Calculated properties

According to DD-RSH-CAM with spin-orbit coupling, Cl6LaLiPb (P3, trigonal) has a calculated band gap of 5.15 eV.
At the G0W0 from r²SCAN (with r²SCAN's spin-orbit coupling added) level, HO3Sb (Fdd2, orthorhombic) shows a calculated lowest direct energy gap at the G0W0 level including spin–orbit interaction of 4.20 eV and a calculated direct QP gap minus fundamental QP gap (G_0W_0, SOC included) of 0.00 eV.
At the r²SCAN+rVV10 level, Cl4KSc (Cmcm, orthorhombic) shows a crystal density of 2.26 g cm⁻³, a signed distance to the hull of all other phases (positive above) of 39 meV per atom and an E_coh per atom of 4.16 eV/atom.
According to Boltzmann equation in PET-MAD, on a structure that the potential relaxed and DFT didn't, Lu2Zn3P4 (P63/mmc) (temperature: 300) has an off-diagonal share of the lattice thermal conductivity at 300 K in an MLIP-based BTE calculation of 2 %, a four-phonon scattering fraction for heat-carrying phonons at 300 K (BTE, MLIP) of 11 % and a MFP below which phonons contribute 50% of κ_lat at 300 K (ML potential, BTE) of 45.1 nm.
At the r²SCAN+D3 level, BiNaO2 (C2/c, monoclinic) shows a crystal density of 7.26 g cm⁻³ and a signed distance to the hull of all other phases (positive above) of -34 meV per atom.
According to r2SCAN meta-GGA, B2Ba3O12Ti3 (P31m, trigonal) has a bulk modulus of 120 GPa.
At the r²SCAN+rVV10 level, BCY (Cmcm, orthorhombic) shows a heat of formation of -0.58 eV/atom.
According to the Bethe-Salpeter equation (on r²SCAN's bands), MoO8WZr (P3m1, trigonal) has a total oscillator strength f_tot of the first bright exciton of 0.13 per nm³, an exciton singlet–triplet splitting of 376.3 meV, an oscillator strength f of the lowest-energy bright exciton, maximized over light polarization of 0.2 per nm³, a BSE-calculated electron–hole binding energy of the lowest-lying spin-singlet exciton of 1.502 eV and a first bright exciton energy above S1 of 164 meV.
According to r²SCAN+rVV10, ordered Ba0.5Sr0.5Cu (R3m, rhombohedral) has a heat of formation of -0.03 eV/atom.
According to a calculation of effective masses (r²SCAN on HSE06's structure, without spin-orbit coupling), CdLi5O3 (P2/c, monoclinic) has a direction-averaged hole mass of 1.14 m0, an electron effective mass for density of states calculations of 2.70 m0, a lightest principal electron mass of 0.45 m0, a CB to CB+1 separation ΔE at the CBM k-point of 0.69 eV, a hole DOS mass of 1.58 m0 and a mh* along the lightest direction of 0.69 m0.
At the r2SCAN meta-GGA level, Be2O4Ti (I-42d, tetragonal) shows a cell volume per atom of 8.6 A^3/atom.
According to r²SCAN+rVV10, Ta6TiW (R3m, rhombohedral) has a heat of formation of 0.00 eV/atom.
According to r2SCAN meta-GGA, RbAlTiO4 (Cm) has a net magnetization of 0.00 Bohr magnetons per atom.
At the r²SCAN+D4 level, Ge2I4Te3 (P-3m1, trigonal) shows a net magnetization of 0.00 Bohr magnetons per atom.
According to HSE06 hybrid DFT, Bi2Cl5F3Rb2 (Amm2, orthorhombic) has a calculated minimum direct band gap of 5.03 eV.
At the DD-r²SCANH with spin-orbit coupling level, AlCaO4Y (Cmcm, orthorhombic) shows a calculated band gap of 6.17 eV.
According to r2SCAN meta-GGA, Cu2Ge2La (I4/mmm, tetragonal) has a cell volume per atom of 18.1 A^3/atom.
At the r²SCAN+rVV10 level, ClSrTe2 (Cmcm, orthorhombic) shows a crystal density of 5.20 g cm⁻³, a signed distance to the hull of all other phases (positive above) of 71 meV per atom, an E_coh per atom of 3.60 eV/atom and a DOS(EF) of 0.16 per eV per atom.
At the r²SCAN+rVV10 level, Ac2AsN3O4 (P-1, triclinic) shows a net magnetization of 0.00 Bohr magnetons per atom.
According to r2SCAN meta-GGA, NiRuBeSi (F-43m) has a crystal density of 7.66 g cm⁻³, a signed distance to the hull of all other phases (positive above) of 11 meV per atom, an E_coh per atom of 5.41 eV/atom and a DOS(EF) of 0.40 per eV per atom.
At the r²SCAN+rVV10 level, L10 PdZn (P4/mmm) shows a largest plasma energy ħω_p along any direction of 9.23 eV and a plasma frequency anisotropy (ωp,max − ωp,min) of 2.81 eV.
At the r2SCAN meta-GGA level, CsCuS2Zn (I-4m2, tetragonal) shows a high-frequency dielectric constant of 5.20.
At the r²SCAN+rVV10 level, BeK2Se2 (Ibam, orthorhombic) shows an εs of 7.1.
According to GGA-PBEsol, AlPtTh (P-62m, hexagonal) has a ρ(300 K) of 43.7 μΩ·cm.
At the r2SCAN meta-GGA level, F9Ge3Rb2Tl (P3c1, trigonal) shows a net magnetization of 0.00 Bohr magnetons per atom.
According to r2SCAN meta-GGA, AsNiP2Si2 (Imm2, orthorhombic) has a crystal density of 3.88 g cm⁻³, an E_coh per atom of 4.18 eV/atom and a DOS(EF) of 0.202 per eV per atom.
According to QSGW with the vertex, BaSrNH (R3m) has a bandgap Eg (QSGW + vertex) of 3.36 eV and a minimum direct band gap from QSGW with vertex corrections of 3.40 eV.
At the r²SCAN+rVV10 level, Br2CSc2 (R-3m, rhombohedral) shows a crystal density of 4.38 g cm⁻³, a signed distance to the hull of all other phases (positive above) of -56 meV per atom and an E_coh per atom of 5.35 eV/atom.
According to PBEsol, of the electrons alone, at long wavelengths, O21P6SiTh2 (P-1, triclinic) has a refr. index of 1.669 and a birefringence δ of 0.059.
At the r²SCAN+rVV10 level, Hg2O4W (C2/c, monoclinic) (remark: without LO-TO splitting) shows a maximum zone-center phonon frequency (no LO-TO splitting) of 908 cm^-1.
At the r2SCAN meta-GGA level, CaMgTi2O6 (R3) shows a highest Γ-point phonon frequency without LO–TO splitting of 747 cm^-1, a frequency of the most intense Raman mode in the 120–400 cm⁻¹ range of 343 cm^-1, a scattering efficiency S of the strongest band at Raman shifts from 120 to 400 cm⁻¹ of 114.0 10⁻⁹ per cm and steradian, a combined scattering efficiency of all Raman peaks from 120 to 400 cm⁻¹ (longitudinal optical phonons omitted) of 472.5 10⁻⁹ per cm and steradian and a peak area of the strongest Raman mode in the 120–400 cm⁻¹ region normalized to the area of the entire spectrum of 14 %.
According to r2SCAN meta-GGA, BH4Li (P212121, orthorhombic) has a crystal density of 0.72 g cm⁻³, a signed distance to the hull of all other phases (positive above) of 13 meV per atom and an E_coh per atom of 3.21 eV/atom. In experiments on BH4Li (Pnma), the density is 0.666 g/cm³.